Computed values

- RbK3Zn2Se4 (No. 8): r²SCAN volume 30.2 Å³ per atom
- yttrium orthoscandate (No. 161): r²SCAN volume 12.8 Å³ per atom